Simulation summary

| Formula | Symmetry | Case | Theory | Remark | Result |
|---|---|---|---|---|---|
| CeCoGeH | P4/nmm | -2.4% (110) biaxial strain | SCAN | doubtful: the average over energy may be far from the value at the Fermi level itself, and can even change the other way | density of states within about 0.2 eV of the Fermi level 1.259 states/eV per atom |
| Sc3Ni4Zn2 | C2/m | - | DFT (PBEsol) | - | density of states within about 0.2 eV of the Fermi level 0.569 states/eV per atom |
| TaW3C2N2 | Cm | uniaxial strain ε = -1.6% along [001] | SCAN | - | density of states within about 0.2 eV of the Fermi level 0.194 states/eV per atom |
| Ni3InSnS2 | R-3m | -1.5% (0001) biaxial strain | HISS | - | density of states within about 0.2 eV of the Fermi level 0.266 states/eV per atom; energy relative to the unstrained cell 3.689 meV/atom; mean in-plane stress, positive in tension -2.538 GPa |
| Ni2Co5Cu | Cmmm | with the lattice vectors of Pt2Co5Cu | DFT-LDA | - | density of states within about 0.2 eV of the Fermi level 1.234 states/eV per atom; spin polarisation near the Fermi level -72.32 %; largest spin moment on one atom 1.712 μB; magnetocrystalline anisotropy (positive for an easy axis) 0.037 meV/atom; magnetocrystalline anisotropy per volume (positive for an easy axis) 0.518 MJ/m³; orbital moment of the most magnetic element 0.097 μB |
| Co2CuAl4 | C2/m | - | PBEsol+SOC | - | density of states within about 0.2 eV of the Fermi level 0.703 states/eV per atom; largest spin moment on one atom 0.663 μB; largest orbital moment on one atom, in size 0.037 μB |
| Pd4Cd3Al | I4/mmm | - | DFT (PBEsol) | - | density of states within about 0.2 eV of the Fermi level 0.359 states/eV per atom |
| As2Te5 | C2/m | +2% (100) biaxial strain | vdW-DF2 | - | density of states within about 0.2 eV of the Fermi level 0.145 states/eV per atom |
| ScAuHg | P4/mmm | - | r2SCAN meta-GGA | - | density of states within about 0.2 eV of the Fermi level 0.457 states/eV per atom; shear modulus (Hill average) 28.97 GPa; Young's modulus (Hill average) 79.37 GPa; elastic constant C11 117.8 GPa; elastic constant C12 95.12 GPa; elastic constant C13 86.24 GPa |
| MgCoCu2B | P4/mmm | - | DFT (PBEsol) | - | density of states within about 0.2 eV of the Fermi level 0.622 states/eV per atom |
| AgGa | Pm-3m | - | r2SCAN meta-GGA | - | density of states within about 0.2 eV of the Fermi level 0.354 states/eV per atom; mean Fermi velocity 11.77 10⁵ m/s |
| AuCuFe2O4 | P-6m2 | - | DFT (PBEsol) | doubtful: it relaxed to a cell whose proportions differ from the given one's by over 8% | density of states within about 0.2 eV of the Fermi level 0.865 states/eV per atom; spin polarisation near the Fermi level -90.68 %; largest spin moment on one atom 1.013 μB |
| Cu3BiTe4 | P-43m | - | DFT (PBEsol) | - | density of states within about 0.2 eV of the Fermi level 0.588 states/eV per atom |
| Ir3Ga | Fm-3m | - | LDA (VWN) | - | density of states within about 0.2 eV of the Fermi level 1.920 states/eV per atom; mean Fermi velocity 1.872 10⁵ m/s; largest spin moment on one atom 0.000 μB |
| TaNb2N3 | Immm | pressurized to 1.5 GPa | r2SCAN meta-GGA | - | density of states within about 0.2 eV of the Fermi level 0.443 states/eV per atom |
| Ti3Cu2In3 | P-62m | -0.8% biaxial strain in the (0001) plane | rVV10 | - | density of states within about 0.2 eV of the Fermi level 0.870 states/eV per atom; spin polarisation near the Fermi level -23.41 %; largest spin moment on one atom 0.148 μB; energy relative to the unstrained cell 1.058 meV/atom; mean in-plane stress, positive in tension -1.234 GPa |